Simulation summary

CoB [Pnma, No. 62]
functional: BLYP
spin moment at the Co site: 0.00 μB